Computed values

At the ωB97X-D3(BJ) level, gaseous TiF2(OH)2⁻ (doublet, anion of: difluorodihydroxotitanium) shows a distance from the titanium centre to a ligand fluorine atom of 1.877 Å, a distance from the titanium centre to a ligand oxygen atom of 1.921 Å, a fluorine–titanium–fluorine angle of 110 deg, a smallest ∠(F–Ti–O) of 106 deg, a θ_max(F–Ti–O) of 116 deg and an oxygen–titanium–oxygen angle of 103 deg.